Simulation summary

Formula; Space group; Method; Result
Ac2O7Ti2; Fd-3m; r²SCAN+U; calculated minimum direct band gap 3.21 eV
TaVSiO7; P213; r2SCAN; K0 109 GPa